Computed values

Formula & Symmetry & Theory & Result \\
\hline
In$_{3}$AlSbAs$_{3}$ & Pmm2 & r2SCAN meta-GGA & crystal density 5.212 g/cm3; average nearest-neighbor distance ⟨d$_{NN}$⟩ 2.578 Å; lattice constant a 4.336 Å; unit-cell edge length b 8.623 Å; cell parameter along the c axis 6.118 Å; ⟨d$_{NN}$⟩ (As site, 4-fold coordination) 2.624 Å \\
Ga$_{3}$Al$_{2}$P$_{4}$N & R3m & r2SCAN meta-GGA & crystal density 3.585 g/cm3; average nearest-neighbor distance ⟨d$_{NN}$⟩ 2.239 Å; lattice constant a 3.745 Å; cell parameter along the c axis 45.89 Å; ⟨d$_{NN}$⟩ (N site, 4-fold coordination) 2.157 Å \\
Ba$_{2}$PbGeO$_{6}$ & P2$_{1}$ & DFT (PBEsol) & crystal density 6.004 g/cm3; average nearest-neighbor distance ⟨d$_{NN}$⟩ 2.026 Å; lattice constant a 4.376 Å; unit-cell edge length b 13.71 Å; cell parameter along the c axis 5.998 Å; cell angle beta (conventional cell) 90.35 degrees \\
Ti-Ta-Au compound Ti$_{2}$TaAu & Ama2 & r2SCAN meta-GGA & crystal density 11.71 g/cm3; average nearest-neighbor distance ⟨d$_{NN}$⟩ 2.626 Å; lattice constant a 5.102 Å; unit-cell edge length b 7.266 Å; cell parameter along the c axis 7.246 Å; ⟨d$_{NN}$⟩ (Ta site, 14-fold coordination) 2.976 Å \\